According to DFT (LDA), TiReS4 in P-6m2 (P = 2 GPa) has a mean density of states in a window of roughly ±0.2 eV centred on E_F of 0.758 states/eV per atom and a maximum site-projected spin moment of 0.000 μ_B.
According to DFT-PBEsol, Hg4ZnSe5 in R3m (biaxially strained by -1% in the (0001) plane) has an E(ε) − E(0) of 1.533 meV atom⁻¹ and an average in-plane stress (σ_xx + σ_yy)/2 (tensile > 0) of -0.846 GPa.